According to r2SCAN, hexagonal Ca<sub>2</sub>Au<sub>3</sub>Bi in P6/mmm, no. 191 has a resistivity times mean free path along worst axis of 22.6 ×10⁻¹⁶ Ω m². At the r2SCAN level, tetragonal ordered Hf<sub>0.5</sub>Ti<sub>1.5</sub>Sb in I4mm, no. 107 shows a resistivity times mean free path along worst axis of 32.2 ×10⁻¹⁶ Ω m². At the r2SCAN+rVV10 level, rhombohedral Y<sub>8</sub>C<sub>3</sub>O in R-3m, no. 166 shows a resistivity times mean free path along worst axis of 67.3 ×10⁻¹⁶ Ω m². According to r2SCAN, ScZr2Cu2 in P4/mbm has a resistivity times mean free path along worst axis of 23.7 ×10⁻¹⁶ Ω m². At the r2SCAN level, rhombohedral V<sub>3</sub>MnRu<sub>4</sub> in R-3m, no. 166 shows a resistivity times mean free path along worst axis of 55.6 ×10⁻¹⁶ Ω m². At the r2SCAN level, tetragonal ZrTiZnIn in P4mm, no. 99 shows a resistivity times mean free path along worst axis of 31.1 ×10⁻¹⁶ Ω m² and a spin polarisation of current of -5 %. According to r2SCAN+rVV10, tetragonal Sr<sub>2</sub>AgBi in P4/mmm, no. 123 has a resistivity times mean free path along worst axis of 62.3 ×10⁻¹⁶ Ω m². At the r2SCAN level, LaNi2Si in R-3m shows a resistivity times mean free path along worst axis of 25.7 ×10⁻¹⁶ Ω m². At the r2SCAN level, Ti3Ga in I4/mmm shows a resistivity times mean free path along worst axis of 35.1 ×10⁻¹⁶ Ω m². According to r2SCAN, monoclinic W<sub>4</sub>Cr<sub>2</sub>Al<sub>3</sub>C<sub>3</sub> in C2/c, no. 15 has a resistivity times mean free path along worst axis of 36.0 ×10⁻¹⁶ Ω m² and a spin polarisation of current of -46 %. According to r2SCAN, MgIn4Sn5 in P4/mmm has a resistivity times mean free path along worst axis of 8.88 ×10⁻¹⁶ Ω m². According to r2SCAN, SrPd6Pt6 in Immm has a resistivity times mean free path along worst axis of 13.2 ×10⁻¹⁶ Ω m². At the r2SCAN level, rhombohedral Sr<sub>2</sub>Ni<sub>16</sub>Al in R3m, no. 160 shows a resistivity times mean free path along worst axis of 22.6 ×10⁻¹⁶ Ω m² and a spin polarisation of current of 66 %. At the r2SCAN level, orthorhombic Y<sub>3</sub>RuZn<sub>2</sub> in Cmmm, no. 65 shows a resistivity times mean free path along worst axis of 19.7 ×10⁻¹⁶ Ω m². At the r2SCAN level, orthorhombic ZrCoH<sub>3</sub> in Cmcm, no. 63 shows a resistivity times mean free path along worst axis of 50.8 ×10⁻¹⁶ Ω m². At the r2SCAN level, monoclinic CaGa<sub>7</sub> in C2/m, no. 12 shows a resistivity times mean free path along worst axis of 18.4 ×10⁻¹⁶ Ω m².